First-principles data

formula  system  theory  remark  excess energy over the rutile end members, 0.375 TiO2 + 0.625 SnO2 [meV per formula unit]
rutile TiO2 supercell (8 formula units) with 5 Sn substituting for Ti  quasi-random site occupation (one cell), zero-stress geometry  DFT-PBEsol  not checked against measurements  81.4